| Compound | Symmetry | System | Theory | Electron effective mass m* [m0] |
|---|---|---|---|---|
| HgZn5S6 | Pm | at the lattice parameters of HgZn5Se6 | rSCAN | 0.14 |
| Ga4P2AsSb | I-4 | +1.6% biaxial strain in the (110) plane | DFT (PBE) | 0.06 |